{"formula": "BaCu2TiTe3Se", "sg": "P1", "xc": "hybrid DFT (HSE06)", "calculated smallest direct gap [eV]": 1.544}
{"formula": "TaPtAl", "sg": "F-43m", "case": "-3.6% uniaxial strain along [110]", "xc": "SCAN", "calculated smallest direct gap [eV]": 0.264}